Calculated properties

We ran r2SCAN+rVV10 on SrPbCl₄ (strontium lead chloride) [Pmn2₁, orthorhombic] (remark: without LO-TO splitting) and found that its ω_max(Γ) is 228 1/cm.
We ran r2SCAN meta-GGA on Sc2TaMoC4 [P2/m] and found that its calculated band gap Eg is 0.0 eV.
We ran r2SCAN meta-GGA on potassium chlorite [Cmcm, orthorhombic] (remark: without LO-TO splitting) and found that its ω_max(Γ) is 827 1/cm.
We ran phonons alone in PBEsol, at 300 K on SrAuSiH [P3m1, trigonal] and found that its electron mean free path λ (300 K) is 7.6 nm.